Calculated properties

B2GP-PLYP-D3(BJ)//ωB97X-D3(BJ) predicts that the gas-phase dissociative ionization e⁻ + SnMe(NMe2) → SnMe + NMe2⁺ (rearranged) + 2 e⁻ (remark: not checked against measurements) has a thermodynamic threshold energy at 0 K of 8.52 eV. PBE0-D3(BJ)//ωB97X-D3(BJ) predicts that the gas-phase ion-pair formation e⁻ + B(NMe2) → B⁻ + NMe2⁺ (rearranged) + e⁻ (remark: not checked against measurements) has a thermodynamic threshold energy at 0 K of 10.53 eV. r²SCAN-D4//ωB97X-D3(BJ) gives the gas-phase dissociative electron attachment e⁻ + Te(NH2)(OtBu) → Te(NH2)⁻ + OtBu (remark: not checked against measurements) a thermodynamic threshold energy at 0 K of 0.70 eV. r²SCAN-D4//ωB97X-D3(BJ) predicts that the gas-phase ion-pair formation e⁻ + Ni(dmae)2 → Ni(dmae)⁻ + dmae⁺ (rearranged) + e⁻ (dmae: 2-dimethylaminoethoxo) (remark: not checked against measurements; a ground state's spin is unsure) has a thermodynamic threshold energy at 0 K of 9.04 eV. ωB97M-V//ωB97X-D3(BJ) predicts that the gas-phase dissociative ionization e⁻ + Hf(OMe)4(thf) → Hf(OMe)4 + THF⁺ + 2 e⁻ (thf: tetrahydrofuran) (remark: not checked against measurements) has a thermodynamic threshold energy at 0 K of 9.81 eV. ωB97M-V//ωB97X-D3(BJ) gives the gas-phase dissociative electron attachment e⁻ + MgH(NEt2) → Mg(NEt2)⁻ + H (remark: not checked against measurements) a thermodynamic threshold energy at 0 K of 2.03 eV. CCSD(T)//ωB97X-D3(BJ) predicts that the gas-phase dissociative ionization e⁻ + MoCl2(PMe3) → MoCl(PMe3) + Cl⁺ + 2 e⁻ (remark: not checked against measurements) has a thermodynamic threshold energy at 0 K of 16.90 eV. PBE0-D3(BJ)//ωB97X-D3(BJ) gives the gas-phase dissociative ionization e⁻ + SnH3(NMe2) → SnH3 + NMe2⁺ (rearranged) + 2 e⁻ (remark: not checked against measurements) a thermodynamic threshold energy at 0 K of 8.28 eV.